First-principles data

1. AuCd5 (P-62m): DFT-PBEsol phonon-limited resistivity at 300 K 6.4 μΩ cm
2. Zr2VZn (P4/mmm), on the lattice of Ti2VZn: DFT-PBEsol phonon-limited resistivity at 300 K 40.9 μΩ cm
3. WV3C4 (Pmm2), same cell size and shape as WMo3C4: DFT-PBEsol (remark: doubtful) phonon-limited resistivity at 300 K 100.2 μΩ cm
4. V3Re5 (P4/mmm): DFT-r2SCAN phonon-limited resistivity at 300 K 17.9 μΩ cm
5. VIr3 (P63/mmc): DFT-r2SCAN phonon-limited resistivity at 300 K 12.1 μΩ cm
6. LaPd2Ga (P63/mmc): DFT-r2SCAN phonon-limited resistivity at 300 K 21.8 μΩ cm
7. ZrWSi (Ima2): DFT-r2SCAN phonon-limited resistivity at 300 K 46.1 μΩ cm
8. Mg2ScZn (F-43m): DFT-r2SCAN phonon-limited resistivity at 300 K 13.6 μΩ cm
9. TiTaZnC (R3m): DFT-PBEsol phonon-limited resistivity at 300 K 41.9 μΩ cm
10. Ag3Pt (I4/mmm): DFT-r2SCAN phonon-limited resistivity at 300 K 2.6 μΩ cm
11. Ta3Mo (Immm): DFT-r2SCAN phonon-limited resistivity at 300 K 13.6 μΩ cm
12. La3AlO (Pm-3m): DFT-r2SCAN phonon-limited resistivity at 300 K 22.8 μΩ cm
13. NbMoN2 (Pmc21): DFT-r2SCAN phonon-limited resistivity at 300 K 27.8 μΩ cm
14. Sc2HfN (Immm): DFT-PBEsol phonon-limited resistivity at 300 K 33.6 μΩ cm
15. BaNiZn (P63/mmc): DFT-PBEsol phonon-limited resistivity at 300 K 22.2 μΩ cm
16. Zr2GaC (R3m): DFT-PBEsol phonon-limited resistivity at 300 K 28.3 μΩ cm
17. Ba2CaAl (P4mm): DFT-PBEsol phonon-limited resistivity at 300 K 84.6 μΩ cm
18. ordered Ba0.5Ca0.5CdAg (P-3m1), same cell size and shape as BaCaAu2Ag2: DFT-PBEsol phonon-limited resistivity at 300 K 24.0 μΩ cm
19. HfSb2 (P4/nmm): DFT-PBEsol phonon-limited resistivity at 300 K 32.7 μΩ cm
20. Mg2Cu6C (Fm-3m): DFT-PBEsol phonon-limited resistivity at 300 K 23.3 μΩ cm
21. YTaC2 (R-3m): DFT-PBEsol phonon-limited resistivity at 300 K 27.1 μΩ cm
22. AlB (R-3m): DFT-PBEsol phonon-limited resistivity at 300 K 4.1 μΩ cm
23. PdNiGeSi (Pmc21): DFT-r2SCAN phonon-limited resistivity at 300 K 15.5 μΩ cm
24. Pd5InSb (P4/mmm): DFT-r2SCAN phonon-limited resistivity at 300 K 14.1 μΩ cm
25. LiAgCu (P3m1): DFT-PBEsol phonon-limited resistivity at 300 K 6.2 μΩ cm
26. Sr4Ga2Al (R-3m): DFT-PBEsol phonon-limited resistivity at 300 K 117.2 μΩ cm
27. Ru2RhPt (P2/m): DFT-r2SCAN phonon-limited resistivity at 300 K 10.8 μΩ cm
28. TiMoRu3Ir3 (P4mm): DFT-PBEsol phonon-limited resistivity at 300 K 17.4 μΩ cm
29. V4C3 (Cmmm): DFT-r2SCAN phonon-limited resistivity at 300 K 29.9 μΩ cm
30. BaZnInSn (R3m): DFT-PBEsol phonon-limited resistivity at 300 K 61.4 μΩ cm
31. ZrTiAg (P4/nmm): DFT-PBEsol phonon-limited resistivity at 300 K 29.2 μΩ cm
32. LaAuGaAl2 (Imm2): DFT-PBEsol phonon-limited resistivity at 300 K 16.9 μΩ cm